Computed values

We ran HSE06 on wurtzite-phase Zn$_{0.67}$Mg$_{0.33}$O with an uncompensated oxygen vacancy concentration of 6.25% of O sites (unstressed single-domain crystal, disorder represented by a single Zn$_{32}$Mg$_{16}$O$_{45}$ quasirandom cell) (remark: not checked against measurements) and found that its stiffness matrix element C11 is 193 GPa, its stiffness matrix element C12 is 97 GPa, its stiffness matrix element C13 is 84 GPa, its stiffness matrix element C33 is 176 GPa and its stiffness matrix element C44 is 48 GPa.

We ran transition-state theory on HSE06-D3(BJ)//r2SCAN+rVV10 on the reaction O-H* + Ru(dmbd)(CO)3 → O-Ru(CO)3(dmbd·H)* (Ru(dmbd)(CO)3 = tricarbonyl(2,3-dimethylbutadiene)ruthenium) at a full inhibitor layer of (dimethylamino)trimethylsilane (bound by SiMe3(NMe2) + H* → SiC3H9* + C2H7N; 0.7 per nm²) on methylated amorphous SiO$_{2}$ with 2.8 × 10¹⁴ Si-CH$_{3}$/cm² and 1.4 × 10¹⁴ OH/cm² (SiOCH model) (10 Pa gas pressure, 1.45 nm² cell) (remark: not checked against measurements; an unconfirmed saddle; one patch of a glass that a learned potential made; the product can fall back, so it assumes a further step that takes 1 s; the slab may have a lower form; with estimated vibrations) and found that its log10 of the site-normalised net rate (s⁻¹) at 150 °C, parallel reactions not considered is -19.4, its log10 of the site-normalised net rate (s⁻¹) at 250 °C, parallel reactions not considered is -18.6 and its log10 of the site-normalised net rate (s⁻¹) at 350 °C, parallel reactions not considered is -18.0.